Calculated properties

With PBE0@PBE, we obtain for Ga₂SeS in P3̄m1 (P3̄m1 ordering, 17% unlike pairs) a calculated band gap of 2.45 eV. Calculations on Fe₂SSe in P4/nmm (-1.5% biaxial strain parallel to (001)) with r²SCAN+rVV10 (remark: doubtful) yield a calculated band gap of 0.00 eV. Calculations on strontium aluminum niobium oxide (Sr₂AlNbO₆) in P4/mmm (+1.5% uniaxial deformation along [100]) with HSE06@PBE yield a calculated band gap of 2.50 eV. Calculations on LaSi₂NbO₈ in I4̄m2 (+0.8% biaxial strain parallel to (100)) with HSE06@PBE yield a calculated band gap of 4.22 eV.